Calculated properties

Task: estimate the an optimally tuned hybrid (PBE-based, with a spin-orbit correction) result for alpha-Ga4GeO8.
Answer: calculated direct–fundamental bandgap difference (optimally tuned hybrid functional) 0.02 eV

Q: What does an optimally tuned hybrid (PBE-based, with a spin-orbit correction) give for M'-LuTaO4 [P2/c]?
A: The calculated direct–fundamental bandgap difference (optimally tuned hybrid functional) is 0.31 eV.

Q: What does an optimally tuned hybrid (PBE-based, with a spin-orbit correction) give for Na2MoO4 [Fd-3m]?
A: The calculated direct–fundamental bandgap difference (optimally tuned hybrid functional) is 0.02 eV.

Q: What does an optimally tuned hybrid (PBE-based, with a spin-orbit correction) give for chalcopyrite copper gallium diselenide?
A: The calculated direct–fundamental bandgap difference (optimally tuned hybrid functional) is 0.00 eV.

Task: estimate the an optimally tuned hybrid (PBE-based, with a spin-orbit correction) result for Bi2WO6 [Aea2].
Answer: calculated direct–fundamental bandgap difference (optimally tuned hybrid functional) 0.00 eV

Task: estimate the an optimally tuned hybrid (PBE-based, with a spin-orbit correction) result for monoclinic Rb2Sn2NH3 [P21/c].
Answer: calculated direct–fundamental bandgap difference (optimally tuned hybrid functional) 0.02 eV

Q: What does an optimally tuned hybrid (PBE-based, with a spin-orbit correction) give for LaGaTe2 [P21/m]?
A: The calculated direct–fundamental bandgap difference (optimally tuned hybrid functional) is 0.05 eV.

Task: estimate the an optimally tuned hybrid (PBE-based, with a spin-orbit correction) result for BiTaO4 [P-1].
Answer: calculated direct–fundamental bandgap difference (optimally tuned hybrid functional) 0.02 eV